Crystal	Space group	Case	Theory	Remark	Result
tetragonal scheelite BiVO4	I41/a	(001) surface, 8.7 Å film	SCAN	doubtful: it includes the strain energy of another functional's geometry	surface energy 0.6 J m-2
NbSSe	R3m	sheet, 1 layer	vdW-DF-cx	doubtful	WF 5.9 eV
wurtzite copper monochloride	No. 186	(11-20) facet, 7.4-Å-thick slab	DFT (PBEsol)	-	electron affinity (EA) 4.0 eV
Ga2InAs3	No. 44	(100) facet, 6.1-Å-thick slab	DFT (PBE)	-	electron affinity (EA) 4.5 eV
NbTa2N3	No. 38	O_N center (next to 2 Nb and 4 Ta), substitution level 1/15	DFT (r2SCAN)	-	substitutional energy -0.7 eV
CrMo3N4	No. 187	-	DFT (PBE)	doubtful	DOS within ~0.2 eV of E_F 0.541 states/eV per atom; G_H 206.7 GPa; Young's modulus (Voigt–Reuss–Hill average) 516.9 GPa; c11 588.5 GPa; c12 200.4 GPa; c13 197.2 GPa
WHfSTe3	-	neutral S vacancy in a sheet, 36-atom cell, from the pure elements	DFT (PBEsol)	-	E_form 3.1 eV
SnPtS4	-	sheet	DFT (r2SCAN)	-	VBM depth below vacuum 6.4 eV
NbTaLiNaO6	No. 146	-	DFT (PBEsol)	-	m_e* 1.08 m₀
AuHf2	No. 139	-	DFT (LDA)	-	calculated VBM–CBM gap 0.0 eV
L12 Pd3Fe	Pm-3m	(111) surface, 9.0 Å film	MACE-MPA-0 (machine-learned potential)	-	surface energy 1.4 J m-2
MoSeTe	No. 31	-	rVV10	-	calculated VBM–CBM gap 0.0 eV
AlGaInP3	No. 8	(010) facet, 5.9-Å-thick slab	DFT (PBEsol)	-	calculated direct band gap 0.830 eV
TiSi	Cmmm	neutral Si-on-Ti antisite, 32-atom cell	DFT (PBEsol)	-	mean outward relaxation of the nearest neighbours around the defect -0.023 Å; maximum displacement of a host atom from its unrelaxed position 0.206 Å
Co2Al5	P63/mmc	neutral Co interstitial, 28-atom cell	DFT (r2SCAN)	-	DOS within ~0.4 eV of E_F 0.356 states/eV per atom
WMoAl10	P312	neutral Al vacancy (site 2 of 5), 36-atom cell	DFT (PBEsol)	-	DOS within ~0.4 eV of E_F 0.290 states/eV per atom
Sn3PbO8	No. 65	-	r2SCAN+D3(BJ)	-	m_h* (harmonic average over directions) 1.491 m₀
B20 PtAl	P213	(001) surface, 9.8 Å film	DFT (PBEsol)	-	DOS within ~0.2 eV of E_F 0.297 states/eV per atom
Ba4RbCs3I12	No. 6	-	vdW-DF-C09	-	m_h* (harmonic average over directions) 1.060 m₀
Al2NiRu	No. 123	Ag_Ru center, substitution level 1/8	DFT (PBE)	-	DOS within ~0.4 eV of E_F 0.355 states/eV per atom
MnV	No. 221	-	WC	-	DOS within ~0.2 eV of E_F 0.372 states/eV per atom; average Fermi velocity 4.856 10⁵ m/s
diamond-cubic Ge	Fd-3m	(001) surface, 5.7 Å film, hydrogen-capped	DFT (r2SCAN)	-	distance between the slab's top and bottom atomic planes, not counting H 4.155 Å; closest contact distance among atoms other than hydrogen 2.431 Å
ZnBeSe2	No. 156	(11-20) facet, 5.8-Å-thick slab	RPBE	doubtful: it includes the strain energy of another functional's geometry	surface energy 0.3 J m-2
ordered Ta0.5Nb0.5C	No. 187	-	DFT (LDA)	-	a 3.664 Å; cell length c 4.377 Å